Simulation summary

| formula | symmetry | system | lab value | functional | remark | result |
|---|---|---|---|---|---|---|
| Sc3InS6 | R3, #146 | Zr replacing Sc (Zr_{Sc}), site 3a at 0 0 0.2 | - | r2SCAN with HSE06 band edges | - | transition level above valence band (+1/0) 2.33 eV; transition level below conduction band (+1/0) 0.07 eV |
| Li2PtIn(100) surface | F-43m, #216 | LiPt termination above LiIn | - | r²SCAN | - | work function 3.43 eV |
| CaCu5-type lanthanum pentanickel(0001) surface | - | LaNi2 termination above 3 Ni | LaNi5 (phase not stated): work function = 3.47 eV (1200 to 1450 K, thermionic, at maximum emission current, thermionic emission) | r²SCAN | - | work function 3.46 eV |
| silver selenite (Ag2SeO3) | P2_1/c, #14 | O interstitial (O_{i}) | - | HSE06 | further charges may be stable | transition level above valence band (0/-2) 2.72 eV; transition level below conduction band (0/-2) 0.63 eV |
| dicopper tin trisulfide (Cu2SnS3) | Cc, #9 | (010) surface plane, CuSnS2 termination above CuSnS2 | - | r²SCAN | - | work function 5.23 eV |
| Pt4B3(001) surface | C2/c, #15 | half a plane of B termination above Pt | - | r²SCAN | - | outer atoms move out from slab middle (B) -0.64 Å |
| Sr2ScCrAsO3(001) surface | P4/nmm, #129 | O termination above Sr | - | r²SCAN | - | tensile surface stress averaged over directions 1.7 N/m |
| delafossite YCuO2 | R-3m, #166 | Y vacancy (V_{Y}), in the growth that favours it most | - | r2SCAN with HSE06 band edges | further charges may be stable | formation energy with Fermi level in mid gap 1.57 eV |
| CsSi(P2O7)F | P2_1, #4 | As replacing Si (As_{Si}), in the growth that favours it most | - | r2SCAN with HSE06 band edges | further charges may be stable | formation energy with Fermi level in mid gap 0.68 eV |
| Ba2PtZrO6 | Fm-3m, #225 | Pt-on-Zr antisite defect (Pt_{Zr}) | - | HSE06 | - | transition level above valence band (+1/0) 0.35 eV; transition level below conduction band (+1/0) 2.96 eV; transition level above valence band (0/-1) 1.91 eV; transition level below conduction band (0/-1) 1.40 eV; transition level above valence band (-1/-2) 1.97 eV; transition level below conduction band (-1/-2) 1.35 eV |
| CaY2S4 | Pnma, #62 | F replacing S (F_{S}), site 4c at 0.03 0.25 0.88 | - | HSE06 | further charges may be stable | transition level above valence band (+1/0) 2.43 eV; transition level below conduction band (+1/0) 0.03 eV |
| alpha-aluminum oxide | - | Ga replacing Al complexed with Zn replacing Al (Ga_{Al}–Zn_{Al}) | - | PBE0 | - | transition level above valence band (+1/0) 0.95 eV; transition level above valence band (0/-1) 1.39 eV |